a mean-field microkinetic model on RPBE//rev-vdW-DF2 (worse than guessing on published processes) gives thermal TiAl ALD with the precursor TiI₄ followed by the co-reactant Al(C₂H₅)₃ on aluminum-terminated γ-phase TiAl(110) (doses: 10 Pa for 2 s then 100 Pa for 10 s, with 5 s purges) (remark: this model missed its lab check; saturation is unsure, as dense layers rebuild the surface; no growth of TiAl, with solid TiC favoured; that may be false, as this functional puts deposition too far uphill) a net Ti atom uptake per ALD cycle at 100 °C of 0.0063 atoms/nm², a net Al atom uptake per ALD cycle at 200 °C of 0.0075 atoms/nm² and a net Ti atom uptake per ALD cycle at 200 °C of 0.00 atoms/nm².